Simulation summary

Compound	Space group	Method	Result
La2Rh3Pt	R-3m	r2SCAN	states at the Fermi level 0.57 per eV per atom
PbUS3	Pnma	r²SCAN+rVV10	states at the Fermi level 0.42 per eV per atom
Pd2CuZn3Al3	P-62m	r2SCAN	formation energy -0.4 eV per atom
La3GaSi	P2_1/m	r2SCAN	states at the Fermi level per eV per atom of its element (La 5d) 0.66; states at the Fermi level per eV per atom of its element (La 4f) 0.061; states at the Fermi level per eV per atom of its element (Ga 4s) 0.012; states at the Fermi level per eV per atom of its element (Ga 4p) 0.21; states at the Fermi level per eV per atom of its element (Si 3p) 0.090
Mg2Pt3Si2	R3m	r2SCAN	formation energy -0.7 eV per atom
Sr2PtGa10	I4/mmm	r2SCAN	formation energy -0.5 eV per atom
Ca6Ga2Sb	Immm	r2SCAN	mean Bader charge (Ca) 1.21 e; mean Bader charge (Ga) -2.26 e; mean Bader charge (Sb) -2.23 e
HfFeB2	Pnma	r2SCAN	states at the Fermi level per eV per atom of its element (Hf 5d) 0.33; states at the Fermi level per eV per atom of its element (Fe 3d) 0.64; states at the Fermi level per eV per atom of its element (B 2p) 0.084
LaY4Ag5	P4/mmm	r2SCAN	permittivity at 633 nm (ε1) -4.1; permittivity at 633 nm (ε2) 7.1
Na3PdIn2O6	C2/m	r2SCAN	hole mass (along b) 4.9 m_e; hole mass (at 14° from [101]) 9.7 m_e; hole mass (at 15° from [10−1]) 18 m_e
Y3ZrZn4	P4/mmm	r2SCAN	magnetic moment 0.0 μB per atom
Zr5Zn2Bi	I4/mcm	r2SCAN	formation energy -0.3 eV per atom
Mg4ZrPt15	P4/mmm	r2SCAN	volume 15 Å³ per atom
YPdSn2	P4/nmm	r2SCAN	interband ε2 (3 eV) 8.4; interband ε2 (5 eV) 6.1
C13H9BF2N2S	Cc	r²SCAN+rVV10	field gradient Vzz (B) 0.24 ×10²¹ V/m²; field gradient's asymmetry (B) 0.83; quadrupole coupling size (B) 0.232 MHz; highest NQR line (B) 0.128 MHz; field gradient Vzz (S) 15.3 ×10²¹ V/m²; field gradient's asymmetry (S) 0.33
Y2Ni3PdP4	P-4m2	r2SCAN	elastic constant (C11) 216 GPa; elastic constant (C12) 111 GPa; elastic constant (C13) 113 GPa; elastic constant (C33) 251 GPa; elastic constant (C44) 77.1 GPa; elastic constant (C66) 49.0 GPa
ZrNbO4F	P222_1	r²SCAN shifted to the HSE06 gap	onset of direct absorption at 1 per μm 5.00 eV; computed onset above band gap 0.30 eV; onset of direct absorption at 10 per μm 5.46 eV; direct absorption at 589 nm 0.00 per μm; efficiency of an ideal solar cell 0.5 μm thick by direct absorption 0.0 %
Hf3Ti2As3	P6_3/mcm	r2SCAN	absorption of a small sphere in water (400 to 700 nm) 16 μm²/μm³; absorption of a small sphere in water (700 to 1350 nm) 5.1 μm²/μm³
Tl3BiSc2Te6	C2/m	r²SCAN+rVV10	energy above hull 6 meV/atom; cohesive energy 3.58 eV/atom; density 7.16 g/cm³; formation energy with spin-orbit coupling -0.772 eV/atom
BaAu8Zn4	I4/mmm	r2SCAN	resistivity times mean free path along worst axis 18.7 ×10⁻¹⁶ Ω m²
MgRh2PdC	P4/mmm	r2SCAN	nearest neighbours (Rh–C) 2.01 Å; nearest neighbours (Pd–C) 2.08 Å; nearest neighbours (Mg–Pd) 2.84 Å
Mg3AlSb3	Pnma	r²SCAN shifted to the HSE06 gap	refractive index at 589 nm (along a) 5.16; refractive index at 589 nm (along b) 4.70; refractive index at 589 nm (along c) 5.06
Sr2NiIr3Ge4	P-4m2	r2SCAN	states at the Fermi level per eV per atom of its element (Sr 4d) 0.42; states at the Fermi level per eV per atom of its element (Ni 3d) 0.72; states at the Fermi level per eV per atom of its element (Ir 5d) 0.60; states at the Fermi level per eV per atom of its element (Ge 4s) 0.047; states at the Fermi level per eV per atom of its element (Ge 4p) 0.41
ZnGa3Al2	P-1	r2SCAN	formation energy 0.1 eV per atom
Tl2PuI2Br4	Immm	r²SCAN+rVV10	formation energy -1.2 eV per atom
Na2SmAcTe4	P2/m	r²SCAN+rVV10	formation energy -1.6 eV per atom
Na2BaNp2O7	I4/mmm	r2SCAN	volume 16 Å³ per atom
L21 Ru2CrSn	-	r2SCAN	shear modulus 128 GPa; Young's modulus 323 GPa; Poisson ratio 0.26; density 10.4 g/cm³; hydrostatic bulk modulus 220 GPa; universal anisotropy index 0.14
YScRu	P-62m	r2SCAN	colour CIELAB (L*) 80; colour CIELAB (a*) -1; colour CIELAB (b*) -1; colour CIELAB (C*) 1
CdNi(TeO3)2	P1	HSE06	sizes of the largest moments within atomic spheres (Ni) 1.72 μB
MnRhTeO6	P-31c	r2SCAN	mean spins with what they induce (Mn) 3.99 μB
WCrSi4	P4/mmm	r2SCAN	colour CIELAB (L*) 74; colour CIELAB (a*) -1; colour CIELAB (b*) -2; colour CIELAB (C*) 3